- Pt<sub>14</sub>TiMg in P4/mmm: r²SCAN mean Bader charge (Mg) 1.66 e, mean Bader charge (Ti) 1.71 e, mean Bader charge (Pt) -0.24 e
- NaInGaI3 in P21/m: r2SCAN+rVV10 computed least direct gap with spin-orbit coupling 1.51 eV
- Y12Co5Sb in Immm: r²SCAN nearest neighbours (Co–Co) 2.16 Å, nearest neighbours (Y–Co) 2.73 Å, nearest neighbours (Y–Sb) 3.43 Å
- UKRb<sub>2</sub>Se<sub>4</sub> in P2/m: HSE06 computed band gap 1.68 eV
- MgCs<sub>2</sub>GeO<sub>4</sub> in Pc: r2SCAN shifted to the HSE06 gap refractive index at long wavelengths 1.72, electronic permittivity 2.95, refractive index at 589 nm 1.74, birefringence at long wavelengths 0.003, birefringence at 589 nm 0.003, Abbe number 48
- Ag<sub>4</sub>CsCl<sub>7</sub> in Immm: r2SCAN+rVV10 nearest neighbours (Ag–Cl) 2.45 Å, nearest neighbours (Cs–Cl) 3.60 Å
- Cd<sub>2</sub>CaRb<sub>3</sub>F<sub>9</sub> in P-3m1: r²SCAN electrons per atom (filled shells, Rb 4p) 6.0, band centre from the valence band top (filled shells, Rb 4p) -7.88 eV, electrons per atom (filled shells, Cd 4d) 9.9, band centre from the valence band top (filled shells, Cd 4d) -4.80 eV, electrons per atom (filled shells, F 2p) 5.8, band centre from the valence band top (filled shells, F 2p) -1.61 eV
- Sr3La3Si4 in Amm2: r²SCAN nearest neighbours (Si–Si) 2.41 Å, nearest neighbours (La–Si) 3.22 Å, nearest neighbours (Sr–Si) 3.23 Å
- Pt<sub>2</sub>Ba<sub>5</sub> in C2/c: r²SCAN states at the Fermi level 0.71 per eV per atom
- YRuZn4 in F-43m: r²SCAN elastic constant (C11) 204 GPa, elastic constant (C12) 80.4 GPa, elastic constant (C44) 65.4 GPa
- LaPoCl in P4/nmm: r2SCAN+rVV10 shifted to the HSE06 gap refractive index at long wavelengths 2.95, electronic permittivity 8.69, refractive index at 589 nm 3.44, birefringence at long wavelengths 0.233, birefringence at 589 nm 0.334, onset of direct absorption at 1 per μm 1.35 eV
- Ba2Ni3O8 in C2/m: r2SCAN+U mean Bader basin volume (Ba) 24.5 Å³, mean Bader basin volume (Ni) 7.0 Å³, mean Bader basin volume (O) 12.5 Å³
- In<sub>2</sub>PtPd<sub>3</sub>Y<sub>2</sub> in P3m1: r²SCAN states at the Fermi level per eV per atom of its element (Y 4d) 0.70, states at the Fermi level per eV per atom of its element (Pd 4d) 0.18, states at the Fermi level per eV per atom of its element (Pt 5d) 0.21, states at the Fermi level per eV per atom of its element (In 5s) 0.049, states at the Fermi level per eV per atom of its element (In 5p) 0.84
- FeLi<sub>2</sub>F<sub>4</sub> in P2<sub>1</sub>/c: r2SCAN+U hole mass (along b) 47 m_e
- Au<sub>4</sub>AgCa<sub>5</sub> in P4/mmm: r²SCAN mean interband ε2 from 800 to 2500 nm 2.9
- CoY<sub>4</sub>At<sub>5</sub> in C2/m: r2SCAN+rVV10 electrons per atom (filled shells, Y 4d) 2.1, band centre from the Fermi level (filled shells, Y 4d) -2.47 eV, electrons per atom (filled shells, Co 3d) 7.9, band centre from the Fermi level (filled shells, Co 3d) -1.92 eV, electrons per atom (filled shells, At 6p) 5.3, band centre from the Fermi level (filled shells, At 6p) -4.19 eV